Calculated properties

When Mo((CH3)3CN)2(N(CH3)2)2 adsorbed on Mo(321) is calculated with optB88-vdW//rev-vdW-DF2 (remark: the same calculation in rev-vdW-DF2 missed its lab check on binding energies; some starts fell apart, so it may be short-lived), the harmonic Gibbs free energy of adsorption at 10 Pa and 200 °C is -2.88 eV, the harmonic Gibbs free energy of adsorption at 10 Pa and 300 °C is -2.49 eV and the harmonic Gibbs free energy of adsorption at 10 Pa and 400 °C is -2.11 eV. When C6H6 adsorbed on Si-terminated hexagonal MoSi2(10-11) is calculated with r2SCAN+rVV10//rev-vdW-DF2 (remark: the same calculation in rev-vdW-DF2 missed its lab check on binding energies), the harmonic Gibbs free energy of adsorption at 10 Pa and 200 °C is 0.58 eV, the harmonic Gibbs free energy of adsorption at 10 Pa and 300 °C is 0.79 eV and the harmonic Gibbs free energy of adsorption at 10 Pa and 400 °C is 1.00 eV. We ran rev-vdW-DF2 on CH₂CHCCH* on Si-terminated IrSi(011) (setting with b < a < c) (remark: this method missed its lab check on binding energies) and found that its harmonic Gibbs free energy of adsorption at 10 Pa and 200 °C is -1.31 eV, its harmonic Gibbs free energy of adsorption at 10 Pa and 300 °C is -0.99 eV and its harmonic Gibbs free energy of adsorption at 10 Pa and 400 °C is -0.68 eV. We ran optB88-vdW//rev-vdW-DF2 on the CO adsorbate on Ir(111) (remark: the same calculation in rev-vdW-DF2 missed its lab check on binding energies) and found that its harmonic Gibbs free energy of adsorption at 10 Pa and 200 °C is -0.96 eV, its harmonic Gibbs free energy of adsorption at 10 Pa and 300 °C is -0.73 eV and its harmonic Gibbs free energy of adsorption at 10 Pa and 400 °C is -0.50 eV. We ran RPBE//rev-vdW-DF2 on the AlF₃ adsorbate on Ru(0001) (remark: the same calculation in rev-vdW-DF2 missed its lab check on binding energies) and found that its harmonic Gibbs free energy of adsorption at 10 Pa and 200 °C is 0.41 eV, its harmonic Gibbs free energy of adsorption at 10 Pa and 300 °C is 0.66 eV and its harmonic Gibbs free energy of adsorption at 10 Pa and 400 °C is 0.90 eV. We ran optB88-vdW//rev-vdW-DF2 on the CH₃NCH₂ adsorbate on Rh(111) (remark: the same calculation in rev-vdW-DF2 missed its lab check on binding energies) and found that its harmonic Gibbs free energy of adsorption at 10 Pa and 200 °C is -0.36 eV, its harmonic Gibbs free energy of adsorption at 10 Pa and 300 °C is -0.08 eV and its harmonic Gibbs free energy of adsorption at 10 Pa and 400 °C is 0.19 eV. We ran optB88-vdW//rev-vdW-DF2 on the Zn(C₂H₅)(acac)/Co(0001) adsorption system (acac: acetylacetonate) (remark: the same calculation in rev-vdW-DF2 missed its lab check on binding energies; a bond is so stretched that an adsorbate may be little more than its pieces; some starts fell apart, so it may be short-lived) and found that its harmonic Gibbs free energy of adsorption at 10 Pa and 200 °C is -0.26 eV, its harmonic Gibbs free energy of adsorption at 10 Pa and 300 °C is 0.04 eV and its harmonic Gibbs free energy of adsorption at 10 Pa and 400 °C is 0.35 eV. We ran optB88-vdW//rev-vdW-DF2 on AlBr2Cl adsorbed on Al-terminated γ-TiAl(110) (remark: the same calculation in rev-vdW-DF2 missed its lab check on binding energies) and found that its harmonic Gibbs free energy of adsorption at 10 Pa and 200 °C is -0.74 eV, its harmonic Gibbs free energy of adsorption at 10 Pa and 300 °C is -0.48 eV and its harmonic Gibbs free energy of adsorption at 10 Pa and 400 °C is -0.22 eV.